Simulation summary

Within HSE, As-site Hf ($\mathrm{Hf_{As}}$) in monoclinic As$_{2}$Se$_{3}$ (occupying 4e with 3 Se neighbours at an average 2.42 Å) (remark: a charge may not be stable; this method missed its lab check on levels) is found to have a ZPL (h⁺ capture at q = 0) of 1.41 eV.
the gas-phase dissociative electron attachment e⁻ + GaCl(PH3) → Ga(PH3)⁻ + Cl was studied in B2GP-PLYP-D3(BJ)//ωB97X-D3(BJ) (remark: not checked against measurements), where its thermodynamic threshold energy at 0 K equals 4.41 eV.
Within PBEsol with a finer k-mesh on r2SCAN+rVV10 geometries, the Pd(001)/P4mm-BaTiO$_{3}$(001)/Pd(001) junction in short circuit (17 cation planes thick, ending in TiO2, fcc Pd strained to fit the film, abrupt single-domain model) (remark: the same calculation in HSE06 missed its lab check; carriers spilled into the film in r2SCAN+rVV10, so barriers and fields reflect a pinned band edge, not the interface) is found to have an n-type SBH (polarization away from the interface) of 0.30 eV, an electron barrier height for polarization directed toward the interface of -0.18 eV, a p-type SBH (polarization away from the interface) of 1.51 eV and a hole SBH at the interface on the head side of the polarization vector of 1.99 eV.
Within ωB97M(2)//PBE0-D3(BJ), the gas-phase reaction Y(NHMe)3 → YH(NHMe)2 + HN=CH2 (remark: not checked against measurements; the saddle lies below the separated products) is found to have a one-step enthalpic barrier at 298 K of 116.7 kJ/mol.
Within B2GP-PLYP-D3(BJ)//ωB97X-D3(BJ), the gas-phase dissociative electron attachment e⁻ + SnMeF2 → SnMeF + F⁻ (remark: not checked against measurements) is found to have a thermodynamic threshold energy at 0 K of 0.15 eV.
Within ωB97M-V//r2SCAN+rVV10 with a CCSD(T) cluster correction, the reaction H* + H* → H2(g) (recombinative desorption; both atoms leave one Ge atom) with both atoms from the first of two neighbouring top atoms that aren't dimerised (GeH-H and GeH-H) on H-covered Si(001)-2×1, with its top three layers of Ge (2.36 nm² cell) (remark: not checked against measurements; includes a rearrangement after desorption) is found to have an energy of desorption of the gaseous product of -0.20 eV.
Within GGA-PBEsol, Al in Fm$\bar{3}$m (relaxed (111)[11$\bar{2}$] shear, constant hydrostatic P = 8 GPa, stress and strain measured from the pressurized state) (remark: past the first instability in r2SCAN) is found to have a true stress in shear at 17.5% strain of 4.53 GPa, a true stress in shear at 18.8% strain of 4.59 GPa, a true stress in shear at 21% strain of 4.49 GPa and a true stress in shear at 24.5% strain of 3.96 GPa.
An O atom (bonded to 1 In, 1 Ga and 1 Zn; 2.73 Å from the defect) at an O vacancy (charge +2; the missing O was bonded to 2 In and 1 Zn; nearest metals In at 2.0 Å, In at 2.1 Å, Zn at 2.8 Å, Zn at 3.5 Å and Ga at 3.6 Å) in InGaZnO$_{4}$ with an amorphous structure was studied in r²SCAN (remark: not checked against measurements; a learned potential made the glass; includes a lasting rearrangement of the glass; without the cell's charged background, about 0.2 eV higher per unit of positive charge; with the core hole its sign may differ), where its initial-state O 1s core-level shift (CLS) from the mean O binding energy in the defect-free film equals -0.57 eV and its defect-induced initial-state shift in the O 1s binding energy of the same atom equals 0.38 eV.
rutile TiO$_{2}$ with 1 Al_Ti and 1 H_i per 16-f.u. cell (lowest-energy configuration found, zero stress, space group P1) was studied in GGA-PBEsol (remark: not checked against measurements; the rutile cell can't hold a distortion that may lower it), where its lowest zone-centre optical mode frequency (49-atom cell, LO–TO splitting neglected) equals 53 1/cm and its Gamma-point frequency of the top optical branch (49-atom cell, nonanalytic term omitted) equals 3299 1/cm.
the gas-phase dissociative ionization e⁻ + LaCp2 → LaCp⁺ + Cp + 2 e⁻ was studied in B2GP-PLYP-D3(BJ)//ωB97X-D3(BJ) (remark: not checked against measurements), where its thermodynamic threshold energy at 0 K equals 9.26 eV.
Within r2SCAN+rVV10, the BH$_{3}$ adsorption complex on OH-covered amorphous HfO$_{2}$, with 6.7 OH groups/nm² (adsorbed without dissociation, 0.84/nm²) (remark: not checked against measurements; one small patch, and a learned potential made the glass; counts from the monomer, though the vapour can be largely dimers) is found to have an adsorbate binding energy E$_{b}$ (more negative = stronger binding) of -1.96 eV.
an O vacancy in amorphous In-Ga-Zn oxide (In:Ga:Zn = 3:1:2) (mean over samples) was studied in HSE06 + transition-state theory with r2SCAN prefactors (remark: a learned potential made the glass; not checked against measurements), where its log10 of the defect diffusion coefficient in cm²/s for charge state +2 at 100 °C equals -20.6, its log10 of the defect diffusion coefficient in cm²/s for charge state +2 at 200 °C equals -16.5, its log10 of the defect diffusion coefficient in cm²/s for charge state +2 at 300 °C equals -13.9 and its log10 of the defect diffusion coefficient in cm²/s for charge state +2 at 400 °C equals -12.0.
Within PBEsol ΔSCF on r2SCAN+rVV10 geometries, a C atom (bonded to 3 H and O; one of 4 alike) of intact adsorbed Hf(OMe)4 on clean Mo(110) (adsorbed at a surface density of 0.89 × 10¹⁴ per cm²) (remark: not checked against measurements) is found to have a core-level C 1s binding-energy shift (relative to C bonded to 3 H and O in gaseous Hf(OMe)4, after adding the adsorbate-free surface's work function) of -1.22 eV.
the aqueous cleavage of the Si-O bond of Si(CH3)(OH)2-OSi(OH)3 (a cluster model of a low-k organosilicate) by OH⁻ (3 further explicit waters, etchant at 1 mol/L, associative path) was studied in ωB97M-V/SMD//B3LYP-D4 (remark: this method missed its lab check), where its gas-phase electronic energy component of the Gibbs free energy of activation at 25 °C equals 73.9 kJ/mol, its implicit solvation contribution to the free energy barrier at 25 °C equals -12.6 kJ/mol, its ZPE contribution to ΔG‡ at 25 °C equals -5.2 kJ/mol, its finite-temperature enthalpy correction to the Gibbs free energy barrier (without ZPVE) at 25 °C equals -2.5 kJ/mol and its contribution of the entropy of activation to ΔG‡ at 25 °C (−TΔS‡) equals 5.4 kJ/mol.
an O vacancy holding one H in amorphous In-Ga-Zn oxide (In:Ga:Zn = 1:1:2) (charge +1, with H bonded to In at 1.85 Å, Zn at 1.98 Å, and 2.62 Å from the nearest O) was studied in r²SCAN (remark: a learned potential made the glass; this method's wavenumbers just missed their lab check), where its highest hydrogen mode frequency, harmonic equals 1449 1/cm and its Q$_{B}$(H) equals -0.44 e.
A free-standing 0.71 nm thick (100) film of CoSi2 in Fm-3m (5 atomic layers, both faces Si-terminated, with 7.1 N atoms/nm² adsorbed in an ordered layer on the top face, 300 K, current along [001]) was studied in RPBE on rescaled r2SCAN geometries (remark: not checked against measurements), where its ballistic-limit G/W (chemical potential shift Δμ = -0.2 eV) equals 5.40 G₀/nm, its ballistic-limit G/W (chemical potential shift Δμ = -0.1 eV) equals 5.30 G₀/nm, its ballistic-limit G/W (chemical potential shift Δμ = +0.1 eV) equals 4.81 G₀/nm and its ballistic-limit G/W (chemical potential shift Δμ = +0.2 eV) equals 4.90 G₀/nm.
Within ωB97X-D3(BJ), gaseous C2F5CH=CH2 (name: 3,3,4,4,4-pentafluoro-1-butene) is found to have a C–H bond length of 1.084 Å, a minimum C-C bond length of 1.322 Å, a largest bonded C–C distance of 1.550 Å, a shortest carbon–fluorine bond length of 1.340 Å and a length of the longest C–F bond of 1.355 Å.
gaseous BiPh (name: phenylbismuth) was studied in PBE0-D3(BJ)//ωB97X-D3(BJ) (remark: the singlet is spin-contaminated, so the true gap is probably about twice this), where its E(singlet) − E(triplet) equals 0.31 eV.
Within r2SCAN+rVV10, tetragonal (P42/nmc) ZrO2 with La on 6.25% of the cation sites, Ge on 3.12% of the cation sites and compensating vacancies on 1.56% of the O sites (stress-free, one quasi-random Zr29La2GeO63 cell) is found to have an effective number of nearest neighbors of La of 7.8, a mean bond length around La of 2.430 Å, an effective number of nearest neighbors of Zr of 6.6, a mean bond length around Zr of 2.150 Å, an effective number of nearest neighbors of Ge of 4.0 and a mean bond length around Ge of 1.784 Å.
Within binary-encounter-Bethe (BEB) theory on Hartree-Fock orbitals with an ωB97M-V threshold, gaseous CBr2I (name: dibromoiodomethyl radical) (remark: not checked against measurements) is found to have an electron-impact ionization rate constant (Maxwellian EEDF, T$_{e}$ = 2 eV) of 6.4e-16 m³/s, an electron-impact ionization rate constant (Maxwellian EEDF, T$_{e}$ = 3 eV) of 4.5e-15 m³/s, an electron-impact ionization rate constant (Maxwellian EEDF, T$_{e}$ = 5 eV) of 2.6e-14 m³/s and an electron-impact ionization rate constant (Maxwellian EEDF, T$_{e}$ = 10 eV) of 1.2e-13 m³/s.
Within B2GP-PLYP-D3(BJ)//ωB97X-D3(BJ), gaseous GaMe2(OH2) (name: aquadimethylgallium) (remark: not checked against measurements) is found to have an IP_vert of 6.30 eV, an adiabatic IP of 5.01 eV, a vertical electron affinity of 0.28 eV, an EA_ad (anion is a loosely bound fragment complex) of 1.11 eV and a vertical detachment energy (VDE) of the anion as a loosely bound fragment complex of 1.67 eV.
Within B2GP-PLYP-D3(BJ)//ωB97X-D3(BJ), the gas-phase ion-pair formation e⁻ + SbH2(OiPr) → SbH2⁻ + OiPr⁺ (rearranged) + e⁻ (remark: not checked against measurements) is found to have a thermodynamic threshold energy at 0 K of 7.16 eV.
Within HSE06 ΔSCF on r2SCAN geometries, a hydroxyl's O at interstitial H (charge -1; with two electrons trapped on metals) in amorphous In-Ga-Zn oxide (In:Ga:Zn = 1:2:1) (remark: a learned potential made the glass; some sites may ionize in a larger cell; most sites include a lasting rearrangement of the glass; most sites are probably less stable than at charge +1) is found to have an O 1s binding energy shift scatter (1σ, 16 sites) of 0.59 eV.
Within HSE06-D3(BJ)//r2SCAN+rVV10, the reaction O-H* + MoO2Cl2 → O-MoO2Cl* + HCl (first ligand exchange) on bixbyite-structure Y$_{2}$O$_{3}$(111) surface hydroxylated with 3.1 bridge-bonded OH per nm² (surface supercell of 1.94 nm²) (remark: not checked against measurements) is found to have an E$_{ads}$ before reaction (negative = bound) of -3.11 eV, an overall reaction energy, from separated reactants to separated products of -1.33 eV, a reaction energy from separated reactants to separated products, best site found of -1.65 eV, a reaction energy from separated reactants to adsorbed products, before desorption of -1.78 eV and an energy of desorption of the gaseous product of 0.45 eV.